DFT results

TiGaSb in P4/nmm
functional: PBEsol
remark: without LO-TO splitting
highest-frequency Γ mode without LO–TO splitting: 259 cm^-1